First-principles data

a single In adatom on W(110)
functional: r²SCAN+rVV10
shortest adatom–W bond length at the global-minimum site: 2.79 Å
adatom z coordinate at its ground-state site, with the clean surface's topmost atom at z = 0: 2.25 Å
Bader charge at the lowest-energy site: 0.11 e
abs(μ$_{spin}$) on the adatom (Hirshfeld, lowest site): 0.00 μ_B